Computed values

When P substituting for O (next to 1 W) in WO3 (space group P4/nmm) (under -0.8% of biaxial strain in the (001) plane, 1 in 24) is calculated with DFT (LDA) (remark: doubtful: the moment doesn't fit the electron count, so bands are partly filled on this k-mesh), the net spin magnetization integrated over the cell is 1.222 Bohr magnetons and the maximum site-projected spin moment is 0.301 Bohr magnetons.
We ran DFT (LDA) on a neutral vacancy on the zirconium sublattice (VZr) in anatase-type zirconium dioxide (30-atom supercell) and found that its net spin magnetization integrated over the cell is 4 Bohr magnetons and its maximum site-projected spin moment is 0.500 Bohr magnetons.
We ran DFT-PBE on N substituting for O (site 3 of 4) in LaAgHf2O6 (space group Pmn21) (1 in 24) and found that its net spin magnetization integrated over the cell is 1 Bohr magnetons and its maximum site-projected spin moment is 0.372 Bohr magnetons.
When a neutral vacancy on the tellurium sublattice (VTe) (next to 3 Sc) in trigonal Ge2SbScTe5 (space group P3m1) (36-atom supercell) is calculated with rev-vdW-DF2 (remark: doubtful), the net spin magnetization integrated over the cell is 0.454 Bohr magnetons and the maximum site-projected spin moment is 0.072 Bohr magnetons.
When a neutral F vacancy in Cs2SiF6 (space group Fm-3m) (36-atom cell) is calculated with DFT (r2SCAN), the net spin magnetization integrated over the cell is 0.999 Bohr magnetons and the maximum site-projected spin moment is 0.207 Bohr magnetons.
We ran PBEsol+D3 on a nitrogen atom occupying an oxygen lattice site (NO) (site 1 of 5) in monoclinic ordered Mg0.2Zn0.8O (space group Cm) (1 of 15 replaced) and found that its net spin magnetization integrated over the cell is 1 Bohr magnetons and its maximum site-projected spin moment is 0.403 Bohr magnetons.
We ran DFT (r2SCAN) on a nitrogen atom occupying an oxygen lattice site (NO) in B4 magnesium oxide (2.78% N substitution) and found that its net spin magnetization integrated over the cell is 1 Bohr magnetons and its maximum site-projected spin moment is 0.614 Bohr magnetons.
When an aluminum atom occupying a titanium lattice site (AlTi) in hexagonal TiO2 (titanium dioxide) (space group P6_222) (1 of 9 replaced) is calculated with PBEsol+U, the net spin magnetization integrated over the cell is 1 Bohr magnetons and the maximum site-projected spin moment is 0.162 Bohr magnetons.
We ran DFT-PBEsol on a manganese atom occupying an aluminum lattice site (MnAl) (site 2 of 2) in rhombohedral bismuth ruthenium aluminum oxide BiRuAl2O6 (space group R3) (12.5% Mn substitution) and found that its net spin magnetization integrated over the cell is 5.989 Bohr magnetons and its maximum site-projected spin moment is 2.731 Bohr magnetons.
We ran DFT-PBE on a magnesium atom occupying a zinc lattice site (MgZn) in monoclinic manganese zinc sulfide MnZnS2 (space group Cm) (1 of 8 replaced) and found that its net spin magnetization integrated over the cell is 0.000 Bohr magnetons and its maximum site-projected spin moment is 3.907 Bohr magnetons.
When a neutral vacancy on the tin sublattice (VSn) in spinel zinc orthostannate (space group Fd-3m) (28-atom supercell) is calculated with PBE+D3, the net spin magnetization integrated over the cell is 4 Bohr magnetons and the maximum site-projected spin moment is 0.732 Bohr magnetons.
When a neutral Te-on-Ge antisite in Sc2Ge2Te5 (space group P-3m1) (36-atom cell) is calculated with DFT (LDA) (remark: doubtful: the moment doesn't fit the electron count, so bands are partly filled on this k-mesh), the net spin magnetization integrated over the cell is 1.357 Bohr magnetons and the maximum site-projected spin moment is 0.450 Bohr magnetons.
We ran LDA (VWN) on an arsenic atom occupying a sulfur lattice site (AsS) (site 2 of 4) in monoclinic hafnium tin sulfide HfSn3S8 (space group P2/m) (12.5% As substitution) (remark: doubtful) and found that its net spin magnetization integrated over the cell is 0.000 Bohr magnetons and its maximum site-projected spin moment is 0.000 Bohr magnetons.
When neutral antisite aluminum on the phosphorus sublattice (AlP) in zinc-blende aluminum phosphide (32-atom supercell) is calculated with DFT-PBEsol, the net spin magnetization integrated over the cell is 2 Bohr magnetons and the maximum site-projected spin moment is 0.202 Bohr magnetons.
When a neutral vacancy on the silicon sublattice (VSi) (site 1 of 2) in monoclinic SiO2 (silica) (space group P2_1) (36-atom supercell) is calculated with optB88-vdW, the net spin magnetization integrated over the cell is 3.999 Bohr magnetons and the maximum site-projected spin moment is 0.765 Bohr magnetons.
We ran revTPSS on a carbon atom occupying a nitrogen lattice site (CN) (next to 1 Nb and 1 Ta) in monoclinic N4NbO4Ta3 (space group Cm) (25% C substitution) and found that its net spin magnetization integrated over the cell is 1 Bohr magnetons and its maximum site-projected spin moment is 0.276 Bohr magnetons.
When a silicon atom occupying an antimony lattice site (SiSb) (site 1 of 2) in monoclinic Al4As3GaSb2 (space group Cm) (1 of 6 replaced) is calculated with DFT (r2SCAN) (remark: doubtful), the net spin magnetization integrated over the cell is 0.111 Bohr magnetons and the maximum site-projected spin moment is 0.011 Bohr magnetons.
We ran DFT (LDA) on an arsenic atom occupying an oxygen lattice site (AsO) (site 5 of 6) in monoclinic tantalum niobium oxide TaNbO5 (space group P2/m) (10% As substitution) (remark: doubtful) and found that its net spin magnetization integrated over the cell is 0.092 Bohr magnetons and its maximum site-projected spin moment is 0.033 Bohr magnetons.
When a nitrogen atom occupying an oxygen lattice site (NO) (site 3 of 4) in monoclinic ordered Ge0.75Si0.25O2 (space group P2/m) (12.5% N substitution) is calculated with DFT (LDA), the net spin magnetization integrated over the cell is 1 Bohr magnetons and the maximum site-projected spin moment is 0.869 Bohr magnetons.
We ran optB88-vdW on a neutral vacancy on the germanium sublattice (VGe) (site 6 of 9) in monoclinic ordered Ge0.9Si0.1 (space group Cm) (30-atom supercell) (remark: doubtful) and found that its net spin magnetization integrated over the cell is 0.218 Bohr magnetons and its maximum site-projected spin moment is 0.024 Bohr magnetons.
When a nitrogen atom occupying a carbon lattice site (NC) in 3C-silicon carbide (1 of 16 replaced) is calculated with PBEsol+D3 (remark: doubtful), the net spin magnetization integrated over the cell is 0.087 Bohr magnetons and the maximum site-projected spin moment is 0.002 Bohr magnetons.
When a neutral Al vacancy in Ga3AlO6 (space group R3) (40-atom cell) is calculated with DFT-PBE, the net spin magnetization integrated over the cell is 2.999 Bohr magnetons and the maximum site-projected spin moment is 0.424 Bohr magnetons.
We ran DFT-PBEsol on a neutral vacancy on the titanium sublattice (VTi) in tetragonal STO (40-atom supercell) (remark: doubtful: the moment doesn't fit the electron count, so bands are partly filled on this k-mesh) and found that its net spin magnetization integrated over the cell is 2.502 Bohr magnetons and its maximum site-projected spin moment is 0.353 Bohr magnetons.
We ran DFT-PBEsol on an arsenic atom occupying a selenium lattice site (AsSe) in rhombohedral BeCd3S3Se (space group R3m) (1 of 4 replaced) (remark: doubtful) and found that its net spin magnetization integrated over the cell is 0.406 Bohr magnetons and its maximum site-projected spin moment is 0.066 Bohr magnetons.
We ran DFT (LDA) on neutral antisite phosphorus on the aluminum sublattice (PAl) (site 3 of 4) in triclinic Al4In2NP5 (space group P1) (24-atom supercell) and found that its net spin magnetization integrated over the cell is 0.002 Bohr magnetons and its maximum site-projected spin moment is 0.000 Bohr magnetons.
We ran RPBE on a neutral Al vacancy in InAlO3 (space group R32) (40-atom cell) and found that its net spin magnetization integrated over the cell is 3 Bohr magnetons and its maximum site-projected spin moment is 0.327 Bohr magnetons.
When a neutral vacancy on the gallium sublattice (VGa) (site 2 of 2) in trigonal Ga2In2Se3Te (space group P3m1) (biaxial ε∥ = -3%, (0001) plane in the ordered lattice's basis, cell size 32 atoms) is calculated with PBE+D3(BJ) (remark: doubtful), the net spin magnetization integrated over the cell is 0.087 Bohr magnetons and the maximum site-projected spin moment is 0.012 Bohr magnetons.
When an arsenic atom occupying a sulfur lattice site (AsS) (site 2 of 3) in rhombohedral ordered Sr0.2Ca0.8S (space group R-3m) (1 of 15 replaced) is calculated with DFT (r2SCAN), the net spin magnetization integrated over the cell is 1 Bohr magnetons and the maximum site-projected spin moment is 0.335 Bohr magnetons.
We ran DFT-PBEsol on a tantalum atom occupying a zirconium lattice site (TaZr) in tetragonal barium strontium zirconium oxide BaSrZr2O6 (space group I-42m) (1 of 8 replaced) (remark: doubtful) and found that its net spin magnetization integrated over the cell is 0.252 Bohr magnetons and its maximum site-projected spin moment is 0.029 Bohr magnetons.
We ran DFT-PBEsol on a neutral B vacancy in Al2BP3 (space group I-4m2) (30-atom cell) (remark: doubtful: the moment doesn't fit the electron count, so bands are partly filled on this k-mesh) and found that its net spin magnetization integrated over the cell is 0.767 Bohr magnetons and its maximum site-projected spin moment is 0.024 Bohr magnetons.
We ran PBE+D4 on a carbon atom occupying a nitrogen lattice site (CN) (next to 1 Si) in rhombohedral ZnSiN2 (zinc silicon nitride) (space group R3m) (with 7.14% carbon and -1.2% equibiaxial strain parallel to (0001) in the ordered crystal's frame) and found that its net spin magnetization integrated over the cell is 0.995 Bohr magnetons and its maximum site-projected spin moment is 0.381 Bohr magnetons.
When neutral antisite sulfur on the molybdenum sublattice (SMo) (next to 6 Se) in hexagonal MoSSe (space group P-6m2) (24-atom supercell) is calculated with PBE0 (remark: doubtful), the net spin magnetization integrated over the cell is 0.500 Bohr magnetons and the maximum site-projected spin moment is 0.442 Bohr magnetons.